## low-density a-InGaZnO4 (ρ = 5.53 g/cm³), O atom (bonded to 1 Ga and 2 Zn; 3.09 Å from the defect) at interstitial H (charge -1; as H on metal; nearest metals Ga at 1.7 Å, Zn at 1.8 Å, Zn at 2.1 Å, Zn at 3.3 Å and Ga at 3.7 Å)
HSE06 on r2SCAN geometries results
remark: such values missed their lab check; a learned potential made the glass; usually not the lowest form at this charge; includes a lasting rearrangement of the glass
quadrupole coupling C_Q of ¹⁷O: 4.95 MHz